Simulation summary

| Crystal | Symmetry | Method | Mean atomic volume [Å³/atom] |
|---|---|---|---|
| Pd5Cu3 | #123 | PBEsol | 13.4 |